Simulation summary

| Crystal | System | Method | Remark | Result |
|---|---|---|---|---|
| a Si vacancy with added 2 H near the interface of HfSiO4 on Si(001) | 3.1 Å into the Si from interface 1, the upper (001) face of Si against HfSiO4 | HISS | one site in one model; one charge is only metastable; includes a wider rearrangement of the stack; the same calculation in HSE06 missed its lab check | (+2/0) charge transition level above the Si VBM -0.16 eV; (+1/0) charge transition level above the Si VBM -0.30 eV; (0/-1) charge transition level above the Si VBM 1.66 eV |
| fluorinated m-ZrO2(-111) with 18.0 F/nm² | reaction ZrH* + 3 F* → Zr vacancy + ZrHF3(g) at a top Zr atom (originally bonded to 6 F; already out on the surface, 6.4 Å from its lattice site), reconstructed surface, 1.33 nm² cell | r2SCAN+rVV10 | not checked against measurements; includes a rearrangement of the surface; the surface has many rebuilt forms, and lower ones may exist; the surface is metastable, as it has a lower form | E_des of the etch product 2.74 eV |